Calculated properties

compound, symmetry, system, functional, remark, electron effective mass [m_e]
Al2Cu2SiGeSe8, #5, -, GGA-PBEsol, doubtful, 0.26
Zn4Cd2SeTe5, #156, -, GGA-PBEsol, doubtful: the gap is so narrow that the bands may be inverted, 0.06
Na3Ba3Sb2Bi, #189, shear strain of +3.6% between the [11-20] and [0001] directions, MVS, -, 0.35
Ba4BiTe2I, I4/mmm, -, HSE06 hybrid DFT, doubtful, 0.34
Zn2CdMgO4, #119, -, GGA-PBEsol, doubtful: the gap is so narrow that the bands may be inverted, 0.19
PbRb2Cl4, #12, -, GGA-PBEsol, -, 0.76
HfLa2CaO6, #148, -, GGA-PBEsol, doubtful, 3.34
LiNbO3-type zinc metagermanate, -, -, GGA-PBEsol, -, 0.22
Al4Se4BrClI2, #1, lattice fixed to that of Al4Te4BrClI2, r2SCAN+D3(BJ), doubtful, 0.54
Al2InScO6, #164, -, DFT-LDA, -, 0.47
ZrPbAl2O6, #146, -, BLYP, -, 2.00
CdI2-type silicon disulfide, -, 4 GPa, DFT-LDA, -, 0.32